compound  symmetry  system  method  remark  result
monoclinic RbCr(C2O4)2·2H2O  C2/m  -  r2SCAN  -  ΔHf -1.40 eV/atom
cubic LiLuSn  F-43m  spin polarization neglected  r2SCAN  -  D_calc 7.44 g/cm^3; cohesive energy Ec 3.49 eV/atom; DOS at the Fermi level 0.12 per eV per atom
hexagonal RbZnAs  P6_3/mmc  -  r²SCAN+rVV10  -  G 26 GPa; elastic modulus 63 GPa
LiNbO3-type FeScO3  -  -  r²SCAN linear response, mean field  -  T_N^MFA (linear response) 857 K
hexagonal Mn2Ge  P-62m  -  a learned potential, harmonic, on a structure that the potential relaxed and DFT didn't  -  MLIP-predicted lowest ω_opt(Γ) (< 0 if imaginary) 119 cm⁻¹; MLIP highest zone-center phonon frequency without the non-analytical correction 315 cm⁻¹; MLIP-predicted frequency of the softest cell-doubling mode (negative for an unstable mode) 66 cm⁻¹; frequency of the most unstable phonon mode with a machine-learned interatomic potential (negative, or 0 if all modes are stable) 0 cm⁻¹; highest phonon frequency from a machine-learned interatomic potential 341 cm⁻¹; average phonon frequency from a machine-learning interatomic potential 189 cm⁻¹
Mo9O21(PO4)  P1  -  r²SCAN+U  -  bulk modulus 150 GPa
monoclinic Tl5Tm2Bi3Te10  P2/m  -  r²SCAN+rVV10  4f levels left out  calculated minimum direct band gap 0.76 eV
rhombohedral PbMgF6  R-3  -  r²SCAN+rVV10  -  decomposition energy per F2 released 2.83 eV per molecule; first-step weight loss due to F2 release 5.5 %
monoclinic CrO(SO4)  C2/c  -  r²SCAN+U  -  mean atomic volume 11.5 A^3/atom
tetragonal RhSn4  I4_1/acd  -  r2SCAN  -  mean atomic volume 23.2 A^3/atom
tetragonal SrCrP  P4/nmm  -  r2SCAN  -  ΔHf -0.79 eV/atom
trigonal Cs3Ag3Bi2  P-3m1  -  HSE06  -  calculated energy gap 1.67 eV
monoclinic CoPtO4  P2_1/c  -  r2SCAN  -  magnetization M 0.16 μ_B/atom
rhombohedral Cu2NiSn3S8  R-3m  -  r2SCAN  -  largest site-resolved magnetic moment 1.41 Bohr magnetons; saturation magnetization 0.00 T; E(lowest non-FM order) − E(FM) -26 meV per magnetic atom
tetragonal ScHfTaO6  P4_2nm  -  r²SCAN+rVV10  -  bulk modulus 223 GPa
orthorhombic CsNa3CdTe3  Pmm2  -  HSEsol  -  ΔHf -0.92 eV/atom
MnFePt2  I4/mmm  -  r2SCAN  -  mean atomic volume 14.3 A^3/atom
tetragonal GdY2AuO4  P4/mmm  -  PBE  -  D_calc 7.06 g/cm^3; decomposition energy (negative if stable) 211 meV per atom; cohesive energy Ec 6.31 eV/atom; DOS at the Fermi level 0.07 per eV per atom
tetragonal LiIrAs  P4/nmm  -  r2SCAN  -  magnetization M 0.00 μ_B/atom
orthorhombic LaLuSe3  Cmcm  -  r2SCAN  -  calculated energy gap 0.81 eV
Ti3CrC4  Pm-3m  -  r2SCAN  -  magnetization M 0.00 μ_B/atom
monoclinic CuNiS4  P2_1/c  -  r²SCAN+rVV10  -  ΔHf -0.34 eV/atom
orthorhombic LiMg2AlF8  Cmm2  -  G₀W₀@r²SCAN  -  calculated direct–fundamental quasiparticle gap difference (G₀W₀, electron–hole interaction neglected) 0.00 eV
rhombohedral Sr4Be3Si3F2  R3m  -  r2SCAN  -  D_calc 3.41 g/cm^3; decomposition energy (negative if stable) 51 meV per atom; cohesive energy Ec 4.14 eV/atom; DOS at the Fermi level 0.17 per eV per atom